{"compound": "RuCo₃Si₄", "space_group": "R3", "system": "(10-10) biaxial strain, ε = +4.5%", "method": "DFT (PBE)", "near-Fermi-level density of states (DOS, window half-width ≈ 0.2 eV) [states/eV per atom]": 0.470, "degree of spin polarisation around E_F [%]": -51.88, "maximum atom-resolved spin moment [μ_B]": 0.360}
{"compound": "Ba₂FeSnO₆", "space_group": "P4/mmm", "method": "DFT (PBEsol)", "remark": "doubtful", "near-Fermi-level density of states (DOS, window half-width ≈ 0.2 eV) [states/eV per atom]": 0.103, "degree of spin polarisation around E_F [%]": 4.45}
{"compound": "ordered W₀.₅Mo₀.₅N", "space_group": "P3m1", "system": "(0001) biaxial strain, ε = -4.5%", "method": "r2SCAN meta-GGA", "near-Fermi-level density of states (DOS, window half-width ≈ 0.2 eV) [states/eV per atom]": 0.345}
{"compound": "SbBN₂", "space_group": "P3m1", "system": "constrained to the AlBN₂ lattice", "method": "DFT (PBEsol)", "near-Fermi-level density of states (DOS, window half-width ≈ 0.2 eV) [states/eV per atom]": 0.187, "Fermi-surface average of v_F [10⁵ m/s]": 4.415}
{"compound": "TaOTe", "space_group": "Cmmm", "system": "constrained to the TaOSe lattice", "method": "DFT (PBE)", "near-Fermi-level density of states (DOS, window half-width ≈ 0.2 eV) [states/eV per atom]": 0.510}
{"compound": "Bi2SbTe3", "space_group": "P-3m1", "system": "-2.4% biaxial strain in the (0001) plane, other dimensions held", "method": "r2SCAN+rVV10", "near-Fermi-level density of states (DOS, window half-width ≈ 0.2 eV) [states/eV per atom]": 0.585}
{"compound": "In₃Pb₂", "space_group": "C2/m", "method": "DFT-LDA", "near-Fermi-level density of states (DOS, window half-width ≈ 0.2 eV) [states/eV per atom]": 0.490}
{"compound": "ordered Ta₀.₂₅Nb₀.₇₅N", "space_group": "Pm", "system": "+0.5% axial strain in the [010] direction", "method": "DFT (PBE)", "near-Fermi-level density of states (DOS, window half-width ≈ 0.2 eV) [states/eV per atom]": 0.295}
{"compound": "In₆GaSb", "space_group": "P-6m2", "method": "LDA+SOC", "near-Fermi-level density of states (DOS, window half-width ≈ 0.2 eV) [states/eV per atom]": 0.542}
{"compound": "Pb₄C₃Ge", "space_group": "Amm2", "system": "(010) biaxial strain, ε = -3%", "method": "BLYP", "near-Fermi-level density of states (DOS, window half-width ≈ 0.2 eV) [states/eV per atom]": 0.263, "energy difference ΔE with respect to the unstrained lattice [meV/atom]": 14.00, "mean in-plane stress σ_∥ (positive = tensile) [GPa]": -3.031}
{"compound": "In₃NAs₂", "space_group": "P3m1", "method": "r2SCAN meta-GGA", "near-Fermi-level density of states (DOS, window half-width ≈ 0.2 eV) [states/eV per atom]": 0.107}
{"compound": "rutile CrO₂", "space_group": "P4₂/mnm", "system": "initial symmetry Pnnm", "method": "DFT (PBEsol)", "near-Fermi-level density of states (DOS, window half-width ≈ 0.2 eV) [states/eV per atom]": 0.256, "degree of spin polarisation around E_F [%]": 100, "maximum atom-resolved spin moment [μ_B]": 1.717, "total energy with respect to the rutile-type structure [meV/atom]": 0.000}
{"compound": "LiGe3O4", "space_group": "Cmmm", "system": "at 20 GPa", "method": "WC", "near-Fermi-level density of states (DOS, window half-width ≈ 0.2 eV) [states/eV per atom]": 0.209}
{"compound": "PbSi₄C₃Ge₂", "space_group": "R3m", "method": "TPSS", "near-Fermi-level density of states (DOS, window half-width ≈ 0.2 eV) [states/eV per atom]": 0.166}
{"compound": "InAl", "space_group": "R-3m", "method": "optB88-vdW", "near-Fermi-level density of states (DOS, window half-width ≈ 0.2 eV) [states/eV per atom]": 0.458}
{"compound": "Zr₂GaBi", "space_group": "Amm2", "method": "DFT (PBE)", "near-Fermi-level density of states (DOS, window half-width ≈ 0.2 eV) [states/eV per atom]": 0.364, "Fermi-surface average of v_F [10⁵ m/s]": 3.631}
{"compound": "ordered Al₀.₅Ga₀.₅", "space_group": "P4/mmm", "system": "pressurized to 8 GPa", "method": "DFT-LDA", "remark": "doubtful", "near-Fermi-level density of states (DOS, window half-width ≈ 0.2 eV) [states/eV per atom]": 0.337}
{"compound": "HfTaSi2", "space_group": "Pmmm", "method": "DFT (PBE)", "near-Fermi-level density of states (DOS, window half-width ≈ 0.2 eV) [states/eV per atom]": 0.500, "Fermi-surface average of v_F [10⁵ m/s]": 5.873}
{"compound": "PdIr", "space_group": "R-3m", "system": "(0001) biaxial strain, ε_∥ = +2.4%, ε_⊥ = 0", "method": "DFT (PBE)", "near-Fermi-level density of states (DOS, window half-width ≈ 0.2 eV) [states/eV per atom]": 1.315, "Fermi-surface average of v_F [10⁵ m/s]": 3.750, "energy difference ΔE with respect to the unstrained lattice [meV/atom]": 29.54, "mean in-plane stress σ_∥ (positive = tensile) [GPa]": 12.38}
{"compound": "Rh₂P", "space_group": "Fm-3m", "method": "DFT (PBE)", "near-Fermi-level density of states (DOS, window half-width ≈ 0.2 eV) [states/eV per atom]": 0.335, "Fermi-surface average of v_F [10⁵ m/s]": 8.179}
{"compound": "MoAl2", "space_group": "I4/mmm", "method": "DFT (PBE)", "near-Fermi-level density of states (DOS, window half-width ≈ 0.2 eV) [states/eV per atom]": 0.953, "Fermi-surface average of v_F [10⁵ m/s]": 3.023, "C11 [GPa]": 101.8, "C12 [GPa]": 197.0, "C13 [GPa]": 105.5, "C33 [GPa]": 205.3}
{"compound": "FeCo₂Pd", "space_group": "P4/mmm", "system": "constrained to the FeCo₂Ni lattice", "method": "DFT-LDA", "near-Fermi-level density of states (DOS, window half-width ≈ 0.2 eV) [states/eV per atom]": 0.963, "Fermi-surface average of v_F [10⁵ m/s]": 3.191, "degree of spin polarisation around E_F [%]": -34.43, "maximum atom-resolved spin moment [μ_B]": 2.510}
{"compound": "RuNi₂Cu", "space_group": "Cmmm", "method": "DFT (PBE)", "near-Fermi-level density of states (DOS, window half-width ≈ 0.2 eV) [states/eV per atom]": 1.367, "Fermi-surface average of v_F [10⁵ m/s]": 2.444}
{"compound": "PdCoB₂", "space_group": "Pmn2₁", "system": "constrained to the FeCoB₂ lattice", "method": "DFT (PBE)", "near-Fermi-level density of states (DOS, window half-width ≈ 0.2 eV) [states/eV per atom]": 0.548}